We ran PBEsol+DMFT on the (100) surface of FeMn3 (I4/mmm) (3.5 Å slab) and found that its theoretical bandgap is 0.0 eV.

When In5NAsP2Sb (Pm) is calculated with optB88-vdW (remark: doubtful: it includes the strain energy of another functional's geometry), the ΔHf is 0.0 eV atom⁻¹.

We ran HISS on an isolated sheet of Ni5GeS2 (I4/mmm) (number of layers: 2) and found that its density of states N(E) averaged over approximately EF ± 0.2 eV is 0.353 states/eV per atom.

When KTi3O6 (P21/m) is calculated with SevenNet-0 (machine-learned potential) (remark: without LO-TO splitting), the highest phonon wavenumber at q = 0 (without LO–TO splitting) is 581 1/cm.

We ran HSE06 on a slab model of the (110) surface of Na2KSb (≈8 Å thick, Na → Ag substitution at the outermost Na sites) and found that its theoretical bandgap is 0.0 eV.

When GaBa2AsP (Pmmn) is calculated with r2SCAN, the density of states N(E) averaged over approximately EF ± 0.4 eV is 0.271 states/eV per atom.

When a neutral selenium vacancy (VSe) (site 1 of 6) in SnHfSSe3 (P3m1) (36-site supercell, all Δμ = 0 relative to the elemental phases) is calculated with rVV10, the formation enthalpy is 0.9 eV.

When the (010) surface of SrCa5S6 (C2/m) (12.1 Å film) is calculated with HISS, the theoretical bandgap is 3.5 eV.

We ran HSEsol on the (110) surface of Fr2Se (Fm-3m) (14.9 Å slab) and found that its theoretical minimum direct band gap is 1.905 eV.

When MnPt6Zn5 (Cmmm) is calculated with PBEsol (remark: not the ground state), the net spin moment is 0.3 μ_B/atom.

We ran LDA on an isolated sheet of carborundum (SiC) (R3m) (1L) and found that its electron band mass is 0.38 m_0.

When a slab model of the (111) surface of Zn2Ni6N (thickness t ≈ 12 Å (ordered-cell indices), Co substitution at the outermost Ni sites) is calculated with PBEsol, the net spin moment is 0.2 μ_B/atom.